First-principles data

DFT-PBEsol gives SnZrCa2O6 (P4/mmm) a C33 of 330.6 GPa and a C44 of 66.69 GPa.